Computed values

With collision-limit rate theory on ωB97M-V//ωB97X-D3(BJ), we obtain for the homogeneous gas-phase protolytic reaction between InCl3 and CH3CH2OH producing In(CH3CH2O)Cl2 and HCl (remark: this method missed its lab check on rates; no saddle was found, and the real rate may be far lower) a log10 per-collision reaction probability (upper bound, 100 °C, high-pressure limit) of -11.2, a log10 per-collision reaction probability (upper bound, 200 °C, high-pressure limit) of -9.0, a log10 per-collision reaction probability (upper bound, 300 °C, high-pressure limit) of -7.6 and a log10 per-collision reaction probability (upper bound, 400 °C, high-pressure limit) of -6.6. Calculations on Ta diffusing by the vacancy mechanism in Mo3Si in Pm-3n, No. 223 (substituting for Mo, as a complex with a vacant Mo site) with r2SCAN (remark: this method missed its lab check; an upper bound) yield an activation energy for diffusion with a frozen-in vacancy concentration of 3.31 eV. Calculations on the band of the C-C stretch of CH3 bonded to C (mixed with the C-C stretch of CH2 bonded to C and Si; one mode per cell) at the reacting site after the step O-H* + Si(nPr)(OMe)3 → O-Si(nPr)(OMe)2* + MeOH on amorphous SiO2 with 4.1 OH per nm² (1.5 nm² cell) with PBEsol (remark: one small patch, and a learned potential made the glass; another conformer than in r2SCAN+rVV10; the product may have lower forms) yield a bond length averaged over the stretching bonds of 1.521 angstrom. With harmonic transition-state theory on optB88-vdW//rev-vdW-DF2, we obtain for AlH(CH3)2(ads) → AlH(CH3)(ads) + CH3(ads) on IrAl(110) (Al/Ir termination, Al precoverage 3.9 nm⁻²) (supercell area of 1.02 nm²) (remark: the same calculation in rev-vdW-DF2 missed its lab check on clean surfaces' barriers; it may split as it lands; the saddle is mainly another motion than the bond's breaking) a log₁₀ of the forward rate constant kf (s⁻¹) at 200 °C of 4.7, a log₁₀ of the forward rate constant kf (s⁻¹) at 300 °C of 6.0 and a log₁₀ of the forward rate constant kf (s⁻¹) at 400 °C of 7.0. Calculations on the recoil ejection of AlCl from the surface of clean Al(110) surface after addition of 13.3 Cl/nm² (kick along the outward normal to the group fragment of 1 Al and 1 Cl as a whole with ligands that it shared with its neighbours, which has 6 Al-Al and 1 Cl-Al bonds to the surface and whose Al lies 5.69 Å below the highest atom, 0.90 nm² cell at 0 K, one trajectory after a recoil of 6.039 eV, the departing fragment being the kicked atoms with any ligands that hung on them, less any that have broken away) with r²SCAN molecular dynamics (remark: may be off, as the trajectory didn't conserve energy well) yield a kinetic energy associated with the fragment's normal velocity at 202.88 fs of 0.53 eV, a kinetic energy associated with the fragment's normal velocity at 245.74 fs of 0.38 eV, a kinetic energy associated with the fragment's normal velocity at 311.96 fs of 0.22 eV, a kinetic energy associated with the fragment's normal velocity at 397.67 fs of 0.05 eV, a kinetic energy associated with the fragment's normal velocity at 471.69 fs of 0.27 eV and a kinetic energy associated with the fragment's normal velocity at 534.02 fs of 0.24 eV. Calculations on a Ga atom (bonded to 5 O; to 4 O without the defect; 3.08 Å from the defect) at an O vacancy (charge +2; the missing O was bonded to 2 Ga; nearest metals Ga at 1.9 Å, Ga at 2.7 Å, Ga at 2.8 Å, In at 2.8 Å and Ga at 3.1 Å) in amorphous In-Ga oxide (In:Ga = 1:2) with r2SCAN (remark: such values missed their lab check; a learned potential made the glass) yield a ⁷¹Ga quadrupole coupling constant (C_Q) of -9.3 MHz and a quadrupole asymmetry parameter η of 0.70. With RPBE on rescaled r²SCAN geometries, we obtain for migration of the F interstitial in Pd in Fm-3m, No. 225 (remark: not checked against measurements; run without spin, though r2SCAN would give the crystal moments) a classical energy barrier to three-dimensional migration (no ZPE) of 0.21 eV and an Em for 3D diffusion (incl. r2SCAN ZPE) of 0.20 eV. Calculations on Li on Al's site next to Mg on Al's site in wurtzite AlN in P63mc (charge 0, spin 3/2, about Cs symmetry, nucleus: Mg with 4 N at 2.00 to 2.08 Å, part of the defect, 2.08 Å from the atom with the most spin) with HSE06 yield a magnesium-25 quadrupole coupling constant eQV_zz/h of 11.6 MHz, a η of 0.14, a net spin within the atom's Voronoi cell of 0.015 electrons, an atomic s spin population ρs (PAW sphere) of -0.001 electrons, a spin-up minus spin-down p occupation in the atom's PAW sphere of 0.004 electrons and a d-orbital spin population in the atom's PAW sphere of 0.004 electrons. With HSE06, we obtain for In on Si's site near the interface of amorphous SiO2 on amorphous InGaZnO4 (1.4 Å into the amorphous SiO2 from interface 1, at a site bonded to 4 O) (remark: one site in one model; this method missed its lab check; includes rebonding) a 1D configuration coordinate offset ΔQ, charge states +1/0 of 9.6 amu^½ Å. Calculations on Bi on Li's site in ferroelectric LiNbO3 in R3c (with the pure elements as reservoirs) with r²SCAN with HSE06 band edges (remark: not checked against measurements) yield an E_form (EF at midgap) of 2.37 eV and an equilibrium charge state for a mid-gap Fermi level of 2 e. Calculations on the Ca_Al-Si_Al complex in α-Al2O3 (charge 0, atom: Si with 6 O at 1.81 to 1.83 Å, part of the defect) with HSE06 ΔSCF on r²SCAN geometries (remark: such values missed their lab check; the frozen core may make Si's shifts 10 to 20% too large) yield a Si 2p XPS chemical shift vs. Si on the Al site (q = +1) of -0.58 eV. With r²SCAN on HSE06 geometries, we obtain for the Sr_Hf-V_O complex in monoclinic HfO2 in P2_1/c, No. 14 (charge +1, spin 1/2, on the O site with 3 Hf at a mean 2.08 Å, about C1 symmetry, nucleus: Hf with 7 O at 2.04 to 2.26 Å, 2.21 Å from the atom with the most spin) (remark: this charge is never the stable one; the isotropic part lacks core polarization) an isotropic hyperfine coupling constant of ¹⁷⁷Hf of -12.9 MHz and a ¹⁷⁷Hf dipolar HFC A_dip (A∥ = A_iso + 2A_dip) of 0.36 MHz. With r²SCAN+rVV10//rev-vdW-DF2, we obtain for scission of a ring bond in cyclo[C(CH3)(NCH3)N(CH3)SiH]*, yielding SiHC(CH3)(NCH3)2*, on Co(0001) (remark: not checked against measurements; its magnetic state may differ from rev-vdW-DF2's) a ΔE_rxn (species adsorbed separately) of 0.84 eV. Calculations on Al2Pt in Fm-3m, No. 225 (fluorite phase, compressive loading parallel to [110], uniaxial stress condition) with r2SCAN (remark: past the first instability in r2SCAN) yield a d(Al–Al) of the most stretched bond at a compressive strain of 6% of 3.224 angstrom, a d(Al–Al) of the most stretched bond at a compressive strain of 7% of 3.278 angstrom, a d(Al–Al) of the most stretched bond at a compressive strain of 7.5% of 3.306 angstrom and a d(Al–Al) of the most stretched bond at a compressive strain of 8% of 3.334 angstrom. Calculations on the gas-phase reaction CoCp2 + SiCl(OSiH3)3 → CoCpCl + Si(OSiH3)3(cyclo[CHCHCHCHCH]) (second reactant: a molecular model of a chloride; surface modeled: silica) with transition-state theory with Eckart tunneling on PBE0-D3(BJ)//ωB97X-D3(BJ) (remark: not checked against measurements; needs a change of spin, so may be far slower; another path, which needs no crossing of spins, may set the rate) yield a decadic logarithm of the limiting high-pressure rate constant k∞ in cm³ molecule⁻¹ s⁻¹ at 100 °C on the quartet potential energy surface of -32.9, a decadic logarithm of the limiting high-pressure rate constant k∞ in cm³ molecule⁻¹ s⁻¹ at 200 °C on the quartet potential energy surface of -29.3, a decadic logarithm of the limiting high-pressure rate constant k∞ in cm³ molecule⁻¹ s⁻¹ at 300 °C on the quartet potential energy surface of -27.0 and a decadic logarithm of the limiting high-pressure rate constant k∞ in cm³ molecule⁻¹ s⁻¹ at 400 °C on the quartet potential energy surface of -25.3. Calculations on the reaction in which peracetic acid oxidizes the Ge–Si bond of the SiGe model cluster GeH(SiH3)2–SiH3 in water (one-step oxidation pathway at c_etchant = 1 M, model with 3 additional explicit H₂O) with ωB97M-V/SMD//B3LYP-D4 (remark: this method missed its lab check; ωB97M-V's barriers for Ge and SiGe are far above those from measured etch rates) yield a log10 of the Eyring rate constant per bond (s⁻¹) at 25 °C and 1 M etchant of -6.0 and a log_10 of the per-bond second-order Eyring rate constant (M⁻¹ s⁻¹) at 25 °C in the dilute limit of -6.0.